Ba2Si5Sn3Sr2 (Cm) by DFT-r2SCAN -> average volume per atom 28.5 Å^3/atom
Ag8Cs2Se3Te3 (Pmm2) by DFT-PBEsol -> electronic density of states near the Fermi level (within about 0.4 eV) 0.370 states/eV per atom
C6Si5Zr (P3m1) by PET-OMAD-S (machine-learned potential) -> lowest optical-branch frequency at the BZ center (negative for an imaginary mode) -80.72 1/cm
CInTi2 MAX phase by DFT-PBEsol -> electronic density of states near the Fermi level (within about 0.2 eV) 0.306 states/eV per atom
Br5CsFPdRb (Imm2) by DFT (LDA) (remark: doubtful: it includes the strain energy of another functional's geometry) -> ΔEf -1.43 eV/atom
CdO6Sn2Zn (R3), [0001] axis strained by +3.6%, remaining dimensions unchanged by HSE06@PBE -> calculated VBM–CBM gap 2.58 eV
CsMo2O8Sc (P-3m1), uniaxial [1-100] strain of -1% by DFT-PBE -> average volume per atom 20.9 Å^3/atom
ordered W0.75Mo0.25O3 (R-3), ε_biax = -1% in the (11-20) plane by DFT-PBE -> calculated minimum vertical band gap 0.465 eV
beta-AlLi (Fd-3m), ε_biax = +1.5% in the (001) plane by DFT-PBEsol (remark: without LO-TO splitting) -> highest phonon wavenumber at q = 0 (without LO–TO splitting) 366 1/cm
ReMo3O12 (Pm) by r2SCAN+rVV10 -> calculated VBM–CBM gap 0.00 eV
As7Ga5In2 (R3m) by GFN1-xTB (tight binding) -> average volume per atom 24.4 Å^3/atom
Al3O9Ti2Y (Cmmm) by DFT-PBE -> calculated VBM–CBM gap 0.00 eV